DFT results

Crystal & Space group & Theory & Density of electronic states g(E) within roughly 0.4 eV on either side of the Fermi level [states/eV per atom] \\
\hline
Mg7Sc & Fm-3m & GGA-PBEsol & 0.740 \\